{"formula": "RuCo₂PdSi₈", "sg": "Pmmm, no. 47", "xc": "PBE", "electronic density of states near the Fermi level (within about 0.4 eV) [states/eV per atom]": 0.323}
{"formula": "ordered WReS₂Te₀.₅Se₁.₅", "sg": "Pm, no. 6", "case": "at 0.5 GPa", "xc": "r²SCAN+rVV10", "electronic density of states near the Fermi level (within about 0.4 eV) [states/eV per atom]": 0.370}
{"formula": "NbMoTe₄", "sg": "P2₁/m, no. 11", "xc": "LDA", "electronic density of states near the Fermi level (within about 0.4 eV) [states/eV per atom]": 0.521}
{"formula": "Pd₂Au₂In₃Sn", "sg": "Amm2, no. 38", "case": "+2.4% uniaxial strain along [001]", "xc": "WC", "electronic density of states near the Fermi level (within about 0.4 eV) [states/eV per atom]": 0.329}
{"formula": "ordered Zr₀.₂₅Ti₀.₇₅Se₂", "sg": "C222, no. 21", "xc": "r2SCAN", "electronic density of states near the Fermi level (within about 0.4 eV) [states/eV per atom]": 0.275}
{"formula": "ordered Hf₀.₅Ti₀.₅NbO₄", "sg": "Pm, no. 6", "case": "at 8 GPa", "xc": "LDA", "electronic density of states near the Fermi level (within about 0.4 eV) [states/eV per atom]": 0.434}
{"formula": "NbZrTi₂O₈", "sg": "Imm2, no. 44", "xc": "PBEsol", "remark": "doubtful", "electronic density of states near the Fermi level (within about 0.4 eV) [states/eV per atom]": 0.352, "spin polarization near E_F [%]": 34.71}
{"formula": "Ga2AlB3N6", "sg": "P3m1", "xc": "r²SCAN+D3(BJ)", "electronic density of states near the Fermi level (within about 0.4 eV) [states/eV per atom]": 0.256}
{"formula": "Ir₂Co₃Si₁₀", "sg": "R3̄m, no. 166", "xc": "PBEsol", "electronic density of states near the Fermi level (within about 0.4 eV) [states/eV per atom]": 0.330}
{"formula": "GeSi3C3Sn", "sg": "P3m1", "xc": "LDA", "electronic density of states near the Fermi level (within about 0.4 eV) [states/eV per atom]": 0.143}
{"formula": "HfMo₂ReS₈", "sg": "P3m1, no. 156", "case": "-3% uniaxial strain along [0001]", "xc": "LDA", "electronic density of states near the Fermi level (within about 0.4 eV) [states/eV per atom]": 0.286, "largest atomic spin magnetic moment [μ_B]": 0.001}
{"formula": "V₄AlSe₈", "sg": "F4̄3m, no. 216", "case": "on the lattice of V4AlS8", "xc": "PBEsol", "electronic density of states near the Fermi level (within about 0.4 eV) [states/eV per atom]": 0.686, "largest atomic spin magnetic moment [μ_B]": 0.015}
{"formula": "ordered Si₁.₅Ge₀.₅C", "sg": "P3m1, no. 156", "case": "at 4.5 GPa", "xc": "rev-vdW-DF2", "electronic density of states near the Fermi level (within about 0.4 eV) [states/eV per atom]": 0.213}
{"formula": "MnFe₂Pd₄Ni₅", "sg": "Pmm2, no. 25", "xc": "LDA", "electronic density of states near the Fermi level (within about 0.4 eV) [states/eV per atom]": 0.992, "spin polarization near E_F [%]": -32.80, "largest atomic spin magnetic moment [μ_B]": 3.208}
{"formula": "Al₄HfZrC₅", "sg": "R3m, no. 160", "case": "+2.4% biaxial strain in the (0001) plane, other dimensions held", "xc": "PBEsol", "electronic density of states near the Fermi level (within about 0.4 eV) [states/eV per atom]": 0.158, "ΔE vs. the undeformed cell [meV atom⁻¹]": 20.52, "average in-plane stress (σ_xx + σ_yy)/2 (tensile > 0) [GPa]": 11.06}
{"formula": "Ni₇Si₄", "sg": "P6̄m2, no. 187", "xc": "PBEsol", "electronic density of states near the Fermi level (within about 0.4 eV) [states/eV per atom]": 0.478}